Calculated properties

With RPBE//r2SCAN+rVV10, we obtain for the reaction N(surface) + 3 HF(g) → 3 F(surface) + NH3(g) on initially adsorbate-free β-Si3N4(0001) surface in a rearranged configuration, with N atoms replaced at an areal density of 2.7 nm⁻², each by 3 F (cell area 1.50 nm²) (remark: not checked against measurements; a rebuilt layer, which a real surface needn't reach; its edge-sharing tetrahedra may be unusually reactive; this coverage is unstable against its neighbours, or a lower structure was missed) a mean energy of reaction for building up this coverage from zero of -6.42 eV and an average ΔE of reaction over the coverage range from 2.0 per nm² to the present coverage of -1.43 eV.